DFT results

Formula  Symmetry  Method  Resistivity times mean free path along worst axis [×10⁻¹⁶ Ω m²]
MgRh<sub>4</sub>Si<sub>6</sub>  I-42m  DFT (r2SCAN)  113
BaPtAgIn  R3m  DFT (r2SCAN)  40.1